| compound | symmetry | functional | result |
|---|---|---|---|
| Ba2ZnO2Br2 | #12 | r²SCAN | density 5.03 g/cm³; cohesive energy 4.39 eV/atom |
| MnNiRh3Ga3 | #166 | GGA-PBE | energy of formation -0.51 eV/atom |